non-crystalline Ge0.32Te0.302Se0.268Sb0.11 was studied in a learned potential, where its density equals 5.109 g/cm³, its number density equals 31.935 atoms/nm³ and its mean coordination equals 2.882.
Within r²SCAN+rVV10, non-crystalline Hf0.62Ti0.27Zr0.11O2 (remark: a learned potential made the glass) is found to have a density of 7.635 g/cm³, a Young's modulus of 129.804 GPa, a mean coordination of the cations of 6.251, a mean bond length of 2.068 Å and a formation energy of -3.601 eV/atom.
Within r2SCAN, a-Fe0.68P0.19B0.13 (remark: a learned potential made the glass) is found to have a density of 6.880 g/cm³, a mean coordination of 11.615, a mean bond length of 2.476 Å and a formation energy of -0.114 eV/atom.
Within r²SCAN+rVV10, non-crystalline Se-Sb (20 at.% Sb, balance Se) (remark: a learned potential made the glass) is found to have a density of 4.78 g/cm³.
amorphous As37Ga23S40 was studied in r²SCAN+rVV10 (remark: a learned potential made the glass), where its density equals 3.85 g/cm³.
amorphous Fe70B17Si13 was studied in r2SCAN (remark: a learned potential made the glass), where its density equals 6.91 g/cm³.
Within r²SCAN+rVV10, amorphous Al53Y47 oxide (remark: a learned potential made the glass) is found to have a density of 4.20 g/cm³.
Within a learned potential, non-crystalline Se-Ge-As (30 at.% Ge and 10 at.% As, balance Se) is found to have a density of 4.197 g/cm³, a number density of 32.971 atoms/nm³ and a mean coordination of 2.708.